Simulation summary

Within DFT-PBEsol, orthorhombic Ba1 Ir2 Tl5 [Immm] is found to have an average volume per atom of 25 Å3/atom.

Within optB88-vdW, orthorhombic Hf1 N2 Ti2 [Immm] is found to have an average volume per atom of 12 Å3/atom.

Within DFT-PBEsol, monoclinic Ga1 In3 O16 P4 [C2] (remark: doubtful) is found to have a mh* (harmonic average over directions) of 9.117 m_0.

Within AK13, monoclinic cobalt trichloride [C2/m] is found to have a photon energy at which the absorption coefficient reaches 10 μm⁻¹ of 1.961 eV, a reflectance at 589 nm of 24.69 %, a 589 nm refractive index of 2.784, a 589 nm extinction coefficient of 0.684, a 193 nm refractive index of 0.090 and a 193 nm extinction coefficient of 0.513.

Mg3Cd2HgSe6 [P3m1] (at 4 GPa) was studied in DFT (LDA), where its theoretical Eg (direct) equals 0.912 eV.

rhombohedral Be1 Se4 Te1 Zn4 [R3m] was studied in rMS-RPBEl (remark: doubtful: it includes the strain energy of another functional's geometry), where its formation energy equals -0.6 eV per atom.

orthorhombic Sc4 Se1 Te3 [Cmmm] was studied in DFT-PBEsol, where its density of states N(E) averaged over approximately EF ± 0.4 eV equals 0.611 states/eV per atom.

Within DFT-HSE06, tetragonal Mn4 Ni5 [I4/mmm] (+3% biaxial strain in the (001) plane) (remark: not the ground state) is found to have a density of states N(E) averaged over approximately EF ± 0.2 eV of 0.413 states/eV per atom, a spin polarization near the Fermi level of -47.94 % and a maximum local spin moment of 3.899 μB.

Within PBEsol+D3(BJ), Bi2Te3-type diindium tritelluride is found to have a density of states N(E) averaged over approximately EF ± 0.2 eV of 0.307 states/eV per atom.

Within DFT-PBEsol, hexagonal Ge2 In1 La6 [P-62m] is found to have a formation energy of -0.6 eV per atom.

metacinnabar (mercuric sulfide) (-0.75% biaxial strain in the (001) plane) was studied in DFT-HSE06 (remark: doubtful: the k-mesh, or the interpolation on it, may be too coarse), where its strain energy equals 0.968 meV atom⁻¹ and its mean biaxial stress (tension positive) equals -0.454 GPa.

Within DFT-PBEsol, Pb4SnS5 [R-3m] (+6.75% shear strain between [11-20] and [1-100]) is found to have a strain energy of 12.70 meV atom⁻¹ and a shear stress of 2.371 GPa.

Within HSE06+D3(BJ), rhombohedral S2 Sb2 Se1 [R-3m] is found to have an average volume per atom of 24 Å3/atom.

Within DFT-PBEsol, Ti6MgS2 [P-62m] is found to have an average volume per atom of 15 Å3/atom.

tetragonal Au1 La1 Pt1 Zn2 [P4/nmm] was studied in PET-MAD-S 1.6 (machine-learned potential) (remark: doubtful: it relaxed to a cell whose proportions differ from the given one's by over 8%), where its formation energy equals -0.8 eV per atom.

Within optPBE-vdW, Zr2Mn3Al [R-3m] (at 5 GPa) is found to have an average volume per atom of 15 Å3/atom.

orthorhombic Au1 Cs3 Ge4 [Pmmn] (+2.4% biaxial strain in the (001) plane, other dimensions held) was studied in DFT-r2SCAN, where its strain energy equals 3.660 meV atom⁻¹ and its mean biaxial stress (tension positive) equals 0.758 GPa.

Within r2SCAN+rVV10, tetragonal Ba1 Ca1 Fe1 O6 Sr1 [P4/nmm] (remark: doubtful: it includes the strain energy of another functional's geometry) is found to have a formation energy of -2.4 eV per atom.

tetragonal Ag4 Ge3 Sr1 [P4/mmm] was studied in DFT-r2SCAN, where its bulk modulus B equals 73 GPa.

monoclinic As4 Se5 [P2₁/m] was studied in r2SCAN+D3(BJ), where its formation energy equals -0.1 eV per atom.

rhombohedral Al1 Ga1 N7 Sc5 [R3m] (-1% biaxial strain in the (0001) plane) was studied in DFT-PBEsol (remark: doubtful: the gap is so narrow that the bands may be crossed or inverted), where its theoretical Eg (direct) equals 0.859 eV.

monoclinic Co4 Ir1 [C2/m] (-0.8% uniaxial strain along [100]) was studied in PBEsol+DMFT, where its max. long-lived d moment (PM state) equals 0.618 μB, its largest instantaneous d-shell magnetic moment equals 1.584 μB and its ratio of the quasiparticle effective mass to the band mass equals 1.875.

Within MS2, Ga6NPAs4 [Pm] is found to have a density of states N(E) averaged over approximately EF ± 0.4 eV of 0.025 states/eV per atom.

Within SevenNet-l3i5 (machine-learned potential), hexagonal Co7 Mo1 [P-6m2] (remark: without LO-TO splitting) is found to have a highest-frequency Γ mode without LO–TO splitting of 312 cm⁻¹.